First-principles data

RPBE+D4 predicts that interstitial B at the coincidence interface of Si-terminated CoSi2(111) with two sheets of graphene (1.10 nm² per solute atom, 3:7 coincidence of surface unit cells, 10.9° in-plane rotation, strain in graphene of 0.1% and 0.1%) (remark: not checked against measurements; an idealized interface, with no sites tried inside the graphene; it's nearly two separate defects in one place) has a segregation energy from its most stable form, which pushes one Co off its site into an interstice, in bulk CoSi2 (negative if bound) (most stable site) of -0.63 eV.

RPBE predicts that interstitial F at the Σ3 (112)[1-10] symmetric tilt grain boundary in fluorite CoSi2 (one solute atom per 1.04 nm²) (remark: not checked against measurements) has a segregation energy from its most stable form, which pushes one Co off its site into an interstice, in bulk CoSi2 (negative if bound) (most stable site) of -1.31 eV.